Simulation summary

Within DFT-r2SCAN, an unsupported (110) film with a thickness of 0.71 nm, made of aluminum in Fm-3m (5 atomic layers, 300 K, current along [1-10]) (remark: not checked against measurements) is found to have a ballistic conductance per width (Fermi level shifted by -0.2 eV) of 11.2 G₀/nm, a ballistic conductance per width (Fermi level shifted by -0.1 eV) of 11.8 G₀/nm, a ballistic conductance per width (Fermi level shifted by +0.1 eV) of 12.7 G₀/nm and a ballistic conductance per width (Fermi level shifted by +0.2 eV) of 13.5 G₀/nm.

Within RPBE on rescaled r2SCAN geometries, an unsupported (111) film with a thickness of 1.76 nm, made of rhodium metal in Fm-3m (8 atomic layers, with 8 N atoms/nm² adsorbed in an ordered layer on the top face, 300 K, current along [10-1]) (remark: not checked against measurements; functionals differ widely on its moments) is found to have a ballistic conductance per width of 34.7 G₀/nm, a ballistic conductance per cross-sectional area of 1.51 ×10¹⁵ S/m², a ratio to the bulk's ballistic conductance per area of 0.669 and a ratio to the bulk's conductivity (at the same constant relaxation time) of 0.439.

An unsupported (100) film with a thickness of 0.77 nm, made of nickel monosilicide in Pnma (12 atomic layers, both faces Si-terminated and cut 0.87 Å above the next Ni layer, with 5.4 F atoms/nm² adsorbed in an ordered layer on the top face, 300 K, current along [001]) was studied in DFT-r2SCAN (remark: not checked against measurements), where its ballistic conductance per width equals 4.22 G₀/nm, its ballistic conductance per cross-sectional area equals 0.426 ×10¹⁵ S/m², its ratio to the bulk's ballistic conductance per area equals 0.848, its ratio to the bulk's conductivity (at the same constant relaxation time) equals 0.402 and its ratio to the clean film's ballistic conductance (along the same crystal direction) equals 1.07.

A free-standing 0.23 nm thick (110) film of Ta in Im-3m (1 atomic layer, 300 K, current along [1-1-1]) was studied in PBEsol on rescaled r2SCAN geometries (remark: not checked against measurements), where its ballistic conductance per width (Fermi level shifted by -0.2 eV) equals 7.35 G₀/nm, its ballistic conductance per width (Fermi level shifted by -0.1 eV) equals 7.18 G₀/nm, its ballistic conductance per width (Fermi level shifted by +0.1 eV) equals 7.48 G₀/nm and its ballistic conductance per width (Fermi level shifted by +0.2 eV) equals 7.60 G₀/nm.

An unsupported (001) film with a thickness of 0.59 nm, made of niobium arsenide in I41md (4 atomic layers, unlike faces with the top one Nb-terminated, with 8.3 Cl atoms/nm² adsorbed in an ordered layer on the top face, 300 K, current along the more conductive in-plane <100> axis) was studied in DFT-r2SCAN (remark: not checked against measurements), where its ballistic conductance per width (Fermi level shifted by -0.2 eV) equals 6.11 G₀/nm, its ballistic conductance per width (Fermi level shifted by -0.1 eV) equals 5.82 G₀/nm, its ballistic conductance per width (Fermi level shifted by +0.1 eV) equals 5.48 G₀/nm and its ballistic conductance per width (Fermi level shifted by +0.2 eV) equals 4.42 G₀/nm.

Within PBEsol + non-self-consistent spin-orbit coupling on rescaled r2SCAN geometries, a free-standing 0.64 nm thick (100) film of Mo2N in I41/amd (3 atomic layers, 300 K, current along [010]) (remark: not checked against measurements) is found to have a ballistic conductance per width of 5.63 G₀/nm, a ballistic conductance per cross-sectional area of 0.687 ×10¹⁵ S/m², a ratio to the bulk's ballistic conductance per area of 0.730 and a ratio to the bulk's conductivity (at the same constant relaxation time) of 0.680.

A free-standing 0.88 nm thick (100) film of CoSi in P213 (16 atomic layers, both faces Co/Si-terminated and cut 0.87 Å above the next Co/Si layer, 300 K, current along the more conductive in-plane <100> axis) was studied in PBEsol + non-self-consistent spin-orbit coupling on rescaled r2SCAN geometries (remark: not checked against measurements; functionals differ widely on its moments), where its ballistic conductance per width (Fermi level shifted by -0.2 eV) equals 2.98 G₀/nm, its ballistic conductance per width (Fermi level shifted by -0.1 eV) equals 3.55 G₀/nm, its ballistic conductance per width (Fermi level shifted by +0.1 eV) equals 3.74 G₀/nm and its ballistic conductance per width (Fermi level shifted by +0.2 eV) equals 2.62 G₀/nm.

Within DFT-r2SCAN, an unsupported (110) film with a thickness of 1.05 nm, made of rhodium aluminide in Pm-3m (5 atomic layers, with 8 Cl atoms/nm² adsorbed in an ordered layer on the top face, 300 K, current along [1-10]) (remark: not checked against measurements; the adsorbed atoms are so close that they probably repel and overlap) is found to have a ballistic conductance per width of 4.71 G₀/nm, a ballistic conductance per cross-sectional area of 0.346 ×10¹⁵ S/m², a ratio to the bulk's ballistic conductance per area of 0.842, a ratio to the bulk's conductivity (at the same constant relaxation time) of 0.565 and a ratio to the clean film's ballistic conductance (along the same crystal direction) of 0.894.

An unsupported (111) film with a thickness of 0.75 nm, made of AlMo3 in Pm-3n (11 atomic layers, both faces Al-terminated, 300 K, current along [10-1]) was studied in PBEsol on rescaled r2SCAN geometries (remark: not checked against measurements), where its ballistic conductance per width equals 2.35 G₀/nm, its ballistic conductance per cross-sectional area equals 0.244 ×10¹⁵ S/m², its ratio to the bulk's ballistic conductance per area equals 0.503 and its ratio to the bulk's conductivity (at the same constant relaxation time) equals 0.120.

Within DFT-r2SCAN, an unsupported (100) film with a thickness of 1.16 nm, made of iridium in Fm-3m (6 atomic layers, with 6.7 Cl atoms/nm² adsorbed in an ordered layer on the top face, 300 K, current along [001]) (remark: not checked against measurements) is found to have a ballistic conductance per width (Fermi level shifted by -0.2 eV) of 21.5 G₀/nm, a ballistic conductance per width (Fermi level shifted by -0.1 eV) of 19.9 G₀/nm, a ballistic conductance per width (Fermi level shifted by +0.1 eV) of 19.1 G₀/nm and a ballistic conductance per width (Fermi level shifted by +0.2 eV) of 18.5 G₀/nm.

A free-standing 0.71 nm thick (111) film of Al3Sc in Pm-3m (3 atomic layers, with 3.5 O atoms/nm² adsorbed in an ordered layer on the top face, 300 K, current along [10-1]) was studied in DFT-r2SCAN (remark: not checked against measurements), where its ballistic conductance per width equals 3.06 G₀/nm, its ballistic conductance per cross-sectional area equals 0.335 ×10¹⁵ S/m², its ratio to the bulk's ballistic conductance per area equals 0.586 and its ratio to the bulk's conductivity (at the same constant relaxation time) equals 0.253.

A free-standing 0.2 nm thick (110) film of CoAl in Pm-3m (1 atomic layer, 300 K, current along [1-10]) was studied in RPBE on rescaled PBEsol geometries (remark: not checked against measurements), where its ballistic conductance per width (Fermi level shifted by -0.2 eV) equals 4.30 G₀/nm, its ballistic conductance per width (Fermi level shifted by -0.1 eV) equals 4.42 G₀/nm, its ballistic conductance per width (Fermi level shifted by +0.1 eV) equals 4.57 G₀/nm and its ballistic conductance per width (Fermi level shifted by +0.2 eV) equals 4.52 G₀/nm.

A free-standing 1.18 nm thick (100) film of Pt in Fm-3m (6 atomic layers, 300 K, current along [011]) was studied in PBEsol + non-self-consistent spin-orbit coupling (remark: not checked against measurements), where its ballistic conductance per width (Fermi level shifted by -0.2 eV) equals 21.7 G₀/nm, its ballistic conductance per width (Fermi level shifted by -0.1 eV) equals 21.4 G₀/nm, its ballistic conductance per width (Fermi level shifted by +0.1 eV) equals 18.9 G₀/nm and its ballistic conductance per width (Fermi level shifted by +0.2 eV) equals 18.2 G₀/nm.

Within PBEsol on rescaled r2SCAN geometries, an unsupported (11-20) film with a thickness of 0.41 nm, made of osmium in P63/mmc (3 atomic layers, 300 K, current along [1-100]) (remark: not checked against measurements; functionals differ widely on its moments) is found to have a ballistic conductance per width (Fermi level shifted by -0.2 eV) of 4.00 G₀/nm, a ballistic conductance per width (Fermi level shifted by -0.1 eV) of 4.66 G₀/nm, a ballistic conductance per width (Fermi level shifted by +0.1 eV) of 5.82 G₀/nm and a ballistic conductance per width (Fermi level shifted by +0.2 eV) of 5.62 G₀/nm.

An unsupported (001) film with a thickness of 1.95 nm, made of molybdenum disilicide in I4/mmm (15 atomic layers, both faces Si-terminated and cut 1.29 Å above the next Mo layer, 300 K, current along [110]) was studied in PBEsol + non-self-consistent spin-orbit coupling on rescaled r2SCAN geometries (remark: not checked against measurements), where its ballistic conductance per width (Fermi level shifted by -0.2 eV) equals 6.13 G₀/nm, its ballistic conductance per width (Fermi level shifted by -0.1 eV) equals 4.69 G₀/nm, its ballistic conductance per width (Fermi level shifted by +0.1 eV) equals 6.28 G₀/nm and its ballistic conductance per width (Fermi level shifted by +0.2 eV) equals 7.99 G₀/nm.

Within RPBE on rescaled r2SCAN geometries, an unsupported (110) film with a thickness of 0.21 nm, made of ruthenium monosilicide in Pm-3m (1 atomic layer, 300 K, current along [001]) (remark: not checked against measurements) is found to have a ballistic conductance per width (Fermi level shifted by -0.2 eV) of 3.05 G₀/nm, a ballistic conductance per width (Fermi level shifted by -0.1 eV) of 3.24 G₀/nm, a ballistic conductance per width (Fermi level shifted by +0.1 eV) of 3.73 G₀/nm and a ballistic conductance per width (Fermi level shifted by +0.2 eV) of 4.03 G₀/nm.

A free-standing 1.05 nm thick (110) film of RuAl in Pm-3m (5 atomic layers, with 7.9 Cl atoms/nm² adsorbed in an ordered layer on the top face, 300 K, current along [1-10]) was studied in PBEsol on rescaled r2SCAN geometries (remark: not checked against measurements; functionals differ widely on its moments; the adsorbed atoms are so close that they probably repel and overlap), where its ballistic conductance per width equals 10.6 G₀/nm, its ballistic conductance per cross-sectional area equals 0.778 ×10¹⁵ S/m², its ratio to the bulk's ballistic conductance per area equals 0.568, its ratio to the bulk's conductivity (at the same constant relaxation time) equals 0.310 and its ratio to the clean film's ballistic conductance (along the same crystal direction) equals 0.844.

Within DFT-r2SCAN, an unsupported (100) film with a thickness of 0.71 nm, made of cobalt disilicide in Fm-3m (5 atomic layers, both faces Si-terminated, with 7.1 N atoms/nm² adsorbed in an ordered layer on the top face, 300 K, current along [001]) (remark: not checked against measurements) is found to have a ballistic conductance per width of 5.08 G₀/nm, a ballistic conductance per cross-sectional area of 0.556 ×10¹⁵ S/m², a ratio to the bulk's ballistic conductance per area of 0.702, a ratio to the bulk's conductivity (at the same constant relaxation time) of 0.495 and a ratio to the clean film's ballistic conductance (along the same crystal direction) of 0.632.

Within PBEsol + non-self-consistent spin-orbit coupling on rescaled r2SCAN geometries, an unsupported (110) film with a thickness of 0.64 nm, made of AlIr in Pm-3m (3 atomic layers, with 7.9 H atoms/nm² adsorbed in an ordered layer on the top face, 300 K, current along [001]) (remark: not checked against measurements) is found to have a ballistic conductance per width (Fermi level shifted by -0.2 eV) of 7.29 G₀/nm, a ballistic conductance per width (Fermi level shifted by -0.1 eV) of 7.87 G₀/nm, a ballistic conductance per width (Fermi level shifted by +0.1 eV) of 6.63 G₀/nm and a ballistic conductance per width (Fermi level shifted by +0.2 eV) of 6.05 G₀/nm.

Within PBEsol + non-self-consistent spin-orbit coupling on rescaled r2SCAN geometries, an unsupported (110) film with a thickness of 3.06 nm, made of gold in Fm-3m (21 atomic layers, 300 K, current along [001]) (remark: not checked against measurements) is found to have a ballistic conductance per width (Fermi level shifted by -0.2 eV) of 25.6 G₀/nm, a ballistic conductance per width (Fermi level shifted by -0.1 eV) of 25.7 G₀/nm, a ballistic conductance per width (Fermi level shifted by +0.1 eV) of 29.0 G₀/nm and a ballistic conductance per width (Fermi level shifted by +0.2 eV) of 28.8 G₀/nm.

A free-standing 0.63 nm thick (100) film of W in Im-3m (4 atomic layers, 300 K, current along [011]) was studied in DFT-r2SCAN (remark: not checked against measurements; magnetic here, unlike the bulk, perhaps spuriously; functionals differ widely on its moments), where its ballistic conductance per width equals 7.02 G₀/nm, its ballistic conductance per cross-sectional area equals 0.857 ×10¹⁵ S/m², its ratio to the bulk's ballistic conductance per area equals 1.08, its ratio to the bulk's conductivity (at the same constant relaxation time) equals 0.586 and its share of the ballistic conductance in the majority spin channel equals 45 %.

An unsupported (100) film with a thickness of 2.96 nm, made of titanium nitride in Fm-3m (14 atomic layers, 300 K, current along [001]) was studied in PBEsol on rescaled r2SCAN geometries (remark: not checked against measurements), where its ballistic conductance per width equals 41.9 G₀/nm, its ballistic conductance per cross-sectional area equals 1.10 ×10¹⁵ S/m², its ratio to the bulk's ballistic conductance per area equals 0.974 and its ratio to the bulk's conductivity (at the same constant relaxation time) equals 0.916.

An unsupported (100) film with a thickness of 3.04 nm, made of copper in Fm-3m (17 atomic layers, 300 K, current along [001]) was studied in PBEsol on rescaled r2SCAN geometries (remark: not checked against measurements), where its ballistic conductance per width equals 42.8 G₀/nm, its ballistic conductance per cross-sectional area equals 1.09 ×10¹⁵ S/m², its ratio to the bulk's ballistic conductance per area equals 0.979 and its ratio to the bulk's conductivity (at the same constant relaxation time) equals 0.951.

An unsupported (101) film with a thickness of 0.42 nm, made of iridium monosilicide in Pnma (6 atomic layers, both faces Ir-terminated and cut 0.21 Å above the next Si layer, 300 K, current along [10-1]) was studied in PBEsol on rescaled r2SCAN geometries (remark: not checked against measurements; partly reconstructed from the ideal cut), where its ballistic conductance per width (Fermi level shifted by -0.2 eV) equals 2.16 G₀/nm, its ballistic conductance per width (Fermi level shifted by -0.1 eV) equals 2.20 G₀/nm, its ballistic conductance per width (Fermi level shifted by +0.1 eV) equals 1.77 G₀/nm and its ballistic conductance per width (Fermi level shifted by +0.2 eV) equals 2.19 G₀/nm.